Crystal; Space group; System; Method; Remark; E_f [eV]
ordered Sc0.4In0.2Al0.4N; R-3m; neutral indium monovacancy (V_{In}), relative to the pure elements, supercell of 40 atoms; PET-OMat-S (machine-learned potential); -; 3.3
B2CSe; R3m; neutral selenium monovacancy (V_{Se}), relative to the pure elements, supercell of 28 atoms; DFT (LDA); doubtful: it includes the strain energy of another functional's geometry; 1.2
Ge3Si5; Cmm2; neutral Ge vacancy (next to 1 Ge and 3 Si), 32-atom cell, Ge-rich; SCAN; doubtful: it includes the strain energy of another functional's geometry; 3.7
NbRu2Al; Fm-3m; neutral Al-on-Ru antisite, 32-atom cell, from the pure elements; DFT-PBEsol; doubtful: it includes the strain energy of another functional's geometry; 1.3
HfZr5N6; C2/m; neutral N interstitial, 24-atom cell, from the pure elements; PET-OMat-S (machine-learned potential); -; 3.0
tetragonal WSi2; -; neutral tungsten monovacancy (V_{W}), W-rich chemical potentials, 27 atoms per supercell, biaxial ε_∥ = -0.5% in (001); DFT-PBE; doubtful: it includes the strain energy of another functional's geometry; 3.0
Sr2MgReO6; Fm-3m; neutral Mg vacancy, 40-atom cell, from the pure elements; DFT-PBE; doubtful; 4.0
CSi3; P3m1; neutral C vacancy, 36-atom cell, C-rich; RPBE; doubtful: it includes the strain energy of another functional's geometry; -2.1
WNi intermetallic; P4/mmm; neutral tungsten monovacancy (V_{W}), 32-atom simulation cell, W-rich chemical potentials; DFT-PBEsol; -; 2.0
vacancy-ordered double perovskite Rb2SnCl6; -; neutral rubidium monovacancy (V_{Rb}), relative to the pure elements, supercell of 36 atoms; DFT-PBEsol; -; 5.4
GaAl2As3 (gallium aluminum arsenide); P3m1; neutral gallium monovacancy (V_{Ga}) (site 1 of 2), relative to the pure elements, supercell of 36 atoms; DFT-PBE; doubtful; 3.3
BiSbTe3; R3m; neutral Bi vacancy, 35-atom cell, from the pure elements; PBE+D3(BJ); doubtful; 2.0
ordered ZnS0.5Se0.5; Cm; neutral zinc monovacancy (V_{Zn}) (site 1 of 6), relative to the pure elements, supercell of 36 atoms; PBE+rVV10L; doubtful: it includes the strain energy of another functional's geometry; 3.0
Al; -; neutral hydrogen interstitial defect (H_{i}), relative to the pure elements, supercell of 27 atoms; SevenNet-0 (machine-learned potential); -; 0.8
Zr4CN3; P4/mmm; neutral zirconium monovacancy (V_{Zr}) (site 2 of 3), referenced to the elemental phases, 32 atoms per supercell, biaxial ε_∥ = +2.4% in (001); DFT-PBE; doubtful: it includes the strain energy of another functional's geometry; 4.7
ZrO2 (zirconium oxide); Ccce; neutral krypton interstitial defect (Kr_{i}), Zr-rich chemical potentials, 24 atoms per supercell, biaxial ε_∥ = +2% in (110); DFT-PBEsol; -; 8.0